{"compound": "SiIN(C(CH3)(NCH3))(CH3)* → SiN(C(CH3)(NCH3))(CH3)* + I* on the Ni-terminated δ-Ni2Si(100) surface (b < a < c)", "method": "harmonic transition-state theory on optB88-vdW//rev-vdW-DF2", "remark": "the same calculation in rev-vdW-DF2 missed its lab check on barriers; the surface itself rearranges", "log10 of the backward rate constant in s⁻¹ (300 °C, per site at unit coverages)": 6.9}
{"compound": "reaction Mo((CH3)3CN)(N(CH3)2)2* → Mo((CH3)3CN)(N(CH3)2)* + N(CH3)2* on Mo(321)", "method": "harmonic transition-state theory on optB88-vdW//rev-vdW-DF2", "remark": "the same calculation in rev-vdW-DF2 missed its lab check on barriers; a ligand is bound by another atom than usual", "log10 of the backward rate constant in s⁻¹ (300 °C, per site at unit coverages)": -0.9}
{"compound": "the reaction MoO2Br2* + SiH3* → MoO2Br* + SiH3Br* on Si-terminated tetragonal MoSi2(112)", "method": "harmonic transition-state theory on optB88-vdW//rev-vdW-DF2", "remark": "the same calculation in rev-vdW-DF2 missed its lab check on barriers; the surface itself rearranges", "log10 of the backward rate constant in s⁻¹ (300 °C, per site at unit coverages)": 4.3}
{"compound": "IrCl3* + Al* -> IrCl2* + AlCl* on Ir (111)", "method": "harmonic transition-state theory on RPBE//rev-vdW-DF2", "remark": "a bond is so stretched that an adsorbate may be little more than its pieces", "log10 of the backward rate constant in s⁻¹ (300 °C, per site at unit coverages)": -3.6}
{"compound": "the reaction Ru(CO)5* + O* → Ru(CO)4* + CO2* on Ru(0001)", "method": "harmonic transition-state theory on optB88-vdW//rev-vdW-DF2", "remark": "the same calculation in rev-vdW-DF2 missed its lab check on barriers; only an estimate, as no saddle converged; a reactant or product has no intact minimum", "log10 of the backward rate constant in s⁻¹ (300 °C, per site at unit coverages)": 4.2}
{"compound": "Al(CH3)2 + CoCl2 → Al(CH3)2Cl + CoCl reaction with all species adsorbed on Al/Co-terminated CoAl(110)", "method": "harmonic transition-state theory on RPBE//rev-vdW-DF2", "remark": "the program warned about an electronic state; the saddle has no imaginary mode on a rigid slab; close to its periodic image, so may depend on the cell's size; a lower path, on which other bonds change too, may exist; the barrier may be too low, as DFT didn't follow the whole path", "log10 of the backward rate constant in s⁻¹ (300 °C, per site at unit coverages)": 2.7}
{"compound": "SiH2Br(ads) → SiHBr(ads) + H(ads) on Si-terminated TaSi2(10-12)", "method": "harmonic transition-state theory on rev-vdW-DF2", "remark": "this method missed its lab check on barriers; the surface itself rearranges; further bonds break past the saddle", "log10 of the backward rate constant in s⁻¹ (300 °C, per site at unit coverages)": 9.8}
{"compound": "Ti(NH3)Br3* → TiBr3* + NH3* on N/Ti-terminated TiN(100)", "method": "harmonic transition-state theory on rev-vdW-DF2", "remark": "this method missed its lab check on barriers; a lower minimum than the products' lies just after the saddle", "log10 of the backward rate constant in s⁻¹ (300 °C, per site at unit coverages)": 7.8}
{"compound": "the reaction SiH2* → SiH* + H* on Ni(111)", "method": "harmonic transition-state theory on r²SCAN+rVV10//rev-vdW-DF2", "remark": "the same calculation in rev-vdW-DF2 missed its lab check on barriers", "log10 of the backward rate constant in s⁻¹ (300 °C, per site at unit coverages)": 11.1}
{"compound": "reaction Sc(cyclo[CCHCHCHCH])* → Sc* + cyclo[CCHCHCHCH]* on Al/Sc-terminated Al3Sc(111) precovered with 13.8 Al per nm²", "system": "cell cross-section 1.16 nm^2", "method": "harmonic transition-state theory on r²SCAN+rVV10//rev-vdW-DF2", "remark": "the same calculation in rev-vdW-DF2 missed its lab check on clean surfaces' barriers; DFT didn't follow the whole path", "log10 of the backward rate constant in s⁻¹ (300 °C, per site at unit coverages)": 9.9}
{"compound": "AlHI(ads) → AlH(ads) + I(ads) on RhAl(110) with mixed Al/Rh termination", "method": "harmonic transition-state theory on rev-vdW-DF2", "remark": "this method missed its lab check on barriers", "log10 of the backward rate constant in s⁻¹ (300 °C, per site at unit coverages)": 6.9}
{"compound": "SiF3CH3* → SiF2CH3* + F* on W(110)", "method": "harmonic transition-state theory on RPBE//rev-vdW-DF2", "remark": "DFT didn't follow the whole path", "log10 of the backward rate constant in s⁻¹ (300 °C, per site at unit coverages)": 4.8, "log10 of the reaction probability per collision from the gas (300 °C)": -11.5}